[r2SCAN+D3(BJ)] RhNb (P4/mmm, tetragonal), (101) facet, 9.1 Å thin film: work function = 4.57 eV
[r2SCAN-L] ZnSc₂Mg (P4mm, tetragonal), (110) facet, 6.6 Å thin film: work function = 3.23 eV
[PBEsol] InZrSc, film, in (100) orientation,, ca. 8 Å thick, outermost indium exchanged for lead: work function = 3.29 eV
[r2SCAN] SnAg₃ (P6₃/mmc, hexagonal), (10-10) facet, 10.3 Å thin film: work function = 4.33 eV
[r2SCAN] Ti4CuGa5 (P4/m), (110) surface, 17.5 Å film: work function = 3.60 eV
[PBEsol] Mn₅Ta₄Ti (P4/mmm, tetragonal), (110) facet, 8.5 Å thin film: work function = 4.73 eV
[PBEsol] Sc3RhAl3Si2 (P-62m), (10-10) surface, 11.4 Å film: work function = 3.45 eV
[LDA] Ga₂Nb₃Ti, film, in (010) orientation,, ≈13-Å-thick layer, indices in the ordered crystal's lattice basis: work function = 4.50 eV
[LDA] AlHf₄C₂Se (P-6m2, hexagonal), (11-20) facet, 6.6 Å thin film: work function = 3.39 eV
[vdW-DF2] CuAsSe (Pnma), (100) surface, 17.4 Å film: work function = 4.70 eV
[HSE06] Au2Sb (P63/mmc), (0001) surface, 17.1 Å film: work function = 4.51 eV
[HSE12] GaRhZr₄ (I422, tetragonal), (100) facet, 9.9 Å thin film: work function = 3.31 eV